Q: What does DFT-PBE give for Cd3ZnN (space group Pm-3m, #221) (remark: without LO-TO splitting)?
A: The highest Γ-point phonon frequency is 346 1/cm.

Q: What does DFT-r2SCAN give for Ba4PbSn5O15 (space group P4/mmm, #123) ([100], [001] shear strain component = +2.25%)?
A: The effective mass of electrons is 0.22 m₀.